First-principles data

| compound | space group | case | functional | remark | result |
|---|---|---|---|---|---|
| ZrNbO<sub>4</sub> | P2<sub>1</sub>2<sub>1</sub>2, no. 18 | - | MS2 | doubtful: a missing or small moment may come from starting with too little spin, or none | density of states N(E) averaged over approximately E<sub>F</sub> ± 0.4 eV 0.464 states/eV per atom |
| ZrW4Ti3Si8 | Pm | -0.75% uniaxial strain along [100] | r2SCAN | - | density of states N(E) averaged over approximately E<sub>F</sub> ± 0.4 eV 0.540 states/eV per atom; spin polarisation in the vicinity of the Fermi level -0.20 %; largest atomic spin magnetic moment 0.258 μ_B |
| VW<sub>3</sub>Ge<sub>2</sub>Si<sub>6</sub> | Cm, no. 8 | +2% biaxial strain in the (100) plane | PBE | - | density of states N(E) averaged over approximately E<sub>F</sub> ± 0.4 eV 0.268 states/eV per atom |
| Nb<sub>3</sub>Mo<sub>3</sub>C<sub>2</sub>N<sub>4</sub> | P-3m1, no. 164 | - | PBEsol | - | density of states N(E) averaged over approximately E<sub>F</sub> ± 0.4 eV 0.447 states/eV per atom; isotropic shear modulus μ (Hill approximation) 208.7 GPa; VRH Young's modulus 519.0 GPa; C<sub>11</sub> 544.5 GPa; C<sub>12</sub> 187.9 GPa; C<sub>13</sub> 216.8 GPa |
| ZrTi3Si4 | Cc | +0.75% biaxial strain in the (001) plane | AM05 | - | density of states N(E) averaged over approximately E<sub>F</sub> ± 0.4 eV 0.414 states/eV per atom |
| VO<sub>2</sub>(B) | - | +0.8% biaxial strain in the (001) plane | PBE | - | density of states N(E) averaged over approximately E<sub>F</sub> ± 0.4 eV 0.421 states/eV per atom; spin polarisation in the vicinity of the Fermi level 93.11 %; largest atomic spin magnetic moment 0.871 μ_B; strain energy per atom 1.473 meV per atom; average in-plane stress (σ<sub>xx</sub> + σ<sub>yy</sub>)/2 (tensile > 0) 2.459 GPa |
| Ag<sub>7</sub>Cu<sub>5</sub>Sn<sub>3</sub>Sb | Pmm2, no. 25 | +1.12% shear strain between [001] and [010] | PBE | - | density of states N(E) averaged over approximately E<sub>F</sub> ± 0.4 eV 0.269 states/eV per atom; strain energy per atom 0.084 meV per atom; τ<sub>shear</sub> 0.148 GPa |
| W<sub>3</sub>CrO<sub>12</sub> | Pmmm, no. 47 | - | PBEsol | - | density of states N(E) averaged over approximately E<sub>F</sub> ± 0.4 eV 0.357 states/eV per atom |
| Sn<sub>5</sub>CdO<sub>6</sub> | Pmm2, no. 25 | - | r2SCAN+D3(BJ) | doubtful | density of states N(E) averaged over approximately E<sub>F</sub> ± 0.4 eV 0.110 states/eV per atom |
| Cs<sub>2</sub>LiTe<sub>3</sub> | Cmcm, no. 63 | - | r2SCAN | doubtful | density of states N(E) averaged over approximately E<sub>F</sub> ± 0.4 eV 0.391 states/eV per atom |
| Ti<sub>5</sub>TaAl<sub>2</sub>C<sub>4</sub> | P3m1, no. 156 | +2.4% biaxial strain in the (0001) plane, other dimensions held | PBEsol | - | density of states N(E) averaged over approximately E<sub>F</sub> ± 0.4 eV 0.322 states/eV per atom; strain energy per atom 19.16 meV per atom; average in-plane stress (σ<sub>xx</sub> + σ<sub>yy</sub>)/2 (tensile > 0) 9.928 GPa |
| CuGe2Zn3O6 | P4mm | at 6 GPa | PBEsol | doubtful | density of states N(E) averaged over approximately E<sub>F</sub> ± 0.4 eV 0.154 states/eV per atom |
| Hf<sub>4</sub>Nb<sub>2</sub>CN<sub>5</sub> | P-3m1, no. 164 | - | MS2 | - | density of states N(E) averaged over approximately E<sub>F</sub> ± 0.4 eV 0.235 states/eV per atom |
| NbMoSi<sub>4</sub> | Cmme, no. 67 | - | PBE | - | density of states N(E) averaged over approximately E<sub>F</sub> ± 0.4 eV 0.278 states/eV per atom |
| cubic CoSe<sub>2</sub> | - | +1% uniaxial strain along [111] | PBE | - | density of states N(E) averaged over approximately E<sub>F</sub> ± 0.4 eV 0.722 states/eV per atom; strain energy per atom 0.782 meV per atom; applied uniaxial stress (σ > 0 for tension) 1.450 GPa |
| Mn<sub>2</sub>AuZn | P4/mmm, no. 123 | - | PBE | - | density of states N(E) averaged over approximately E<sub>F</sub> ± 0.4 eV 0.658 states/eV per atom; largest atomic spin magnetic moment 3.349 μ_B |
| Ni6MoSi6 | P6/mmm | -1.2% biaxial strain in the (0001) plane | PBE | doubtful | density of states N(E) averaged over approximately E<sub>F</sub> ± 0.4 eV 0.433 states/eV per atom |
| TaSn3Se8 | P2/m | +1% biaxial strain in the (010) plane | LDA (VWN) | - | density of states N(E) averaged over approximately E<sub>F</sub> ± 0.4 eV 0.235 states/eV per atom |
| TiTa<sub>5</sub>Ru<sub>6</sub> | P2/m, no. 10 | - | AM05 | - | density of states N(E) averaged over approximately E<sub>F</sub> ± 0.4 eV 0.608 states/eV per atom |
| VNbO<sub>4</sub> | Pmma, no. 51 | no spin | r2SCAN+rVV10 | doubtful: the average over energy may be far from the value at the Fermi level itself, and can even change the other way | density of states N(E) averaged over approximately E<sub>F</sub> ± 0.4 eV 0.443 states/eV per atom |
| TaWSe<sub>4</sub> | P-3m1, no. 164 | +1% biaxial strain in the (0001) plane | LDA | - | density of states N(E) averaged over approximately E<sub>F</sub> ± 0.4 eV 0.364 states/eV per atom |
| CoCrO<sub>4</sub> | Cmcm, no. 63 | +0.8% biaxial strain in the (010) plane | PBE | doubtful | density of states N(E) averaged over approximately E<sub>F</sub> ± 0.4 eV 0.545 states/eV per atom; spin polarisation in the vicinity of the Fermi level -86.52 % |
| PbSi<sub>11</sub> | P3m1, no. 156 | on the lattice of GeSi11 | PBEsol | - | density of states N(E) averaged over approximately E<sub>F</sub> ± 0.4 eV 0.113 states/eV per atom; isotropic shear modulus μ (Hill approximation) 42.29 GPa; VRH Young's modulus 111.6 GPa; C<sub>11</sub> 161.5 GPa; C<sub>12</sub> 78.82 GPa; C<sub>13</sub> 65.39 GPa |
| rhombohedral Bi | - | - | PBEsol | - | density of states N(E) averaged over approximately E<sub>F</sub> ± 0.4 eV 0.184 states/eV per atom |
| Ga3Al3N4As2 | Pmm2 | - | r2SCAN | - | density of states N(E) averaged over approximately E<sub>F</sub> ± 0.4 eV 0.096 states/eV per atom |
| filled skutterudite LaFe<sub>4</sub>P<sub>12</sub> | - | - | PW91 | - | density of states N(E) averaged over approximately E<sub>F</sub> ± 0.4 eV 0.310 states/eV per atom |
| Nb2TaVO8 | Cmm2 | - | PBEsol | not the ground state | density of states N(E) averaged over approximately E<sub>F</sub> ± 0.4 eV 0.475 states/eV per atom; spin polarisation in the vicinity of the Fermi level 26.72 %; largest atomic spin magnetic moment 1.550 μ_B |
| TaMn<sub>2</sub> | P6<sub>3</sub>/mmc, no. 194 | +1.6% biaxial strain in the (0001) plane | PBE | - | density of states N(E) averaged over approximately E<sub>F</sub> ± 0.4 eV 1.451 states/eV per atom |
| HfMoZrTiO8 | P2 | - | LDA | - | density of states N(E) averaged over approximately E<sub>F</sub> ± 0.4 eV 0.365 states/eV per atom; spin polarisation in the vicinity of the Fermi level 62.73 %; largest atomic spin magnetic moment 1.290 μ_B |
| Pt₄RuMoSi₆ | Pm | - | RPBE | - | density of states N(E) averaged over approximately E<sub>F</sub> ± 0.4 eV 0.289 states/eV per atom |
| Ti<sub>8</sub>Si<sub>7</sub>Ge | P2/m, no. 10 | -1.2% uniaxial strain along [100] | PBE | - | density of states N(E) averaged over approximately E<sub>F</sub> ± 0.4 eV 0.603 states/eV per atom; applied uniaxial stress (σ > 0 for tension) -0.870 GPa |
| HfMoCN | P-6, no. 174 | at 4 GPa | PBEsol | - | density of states N(E) averaged over approximately E<sub>F</sub> ± 0.4 eV 0.311 states/eV per atom |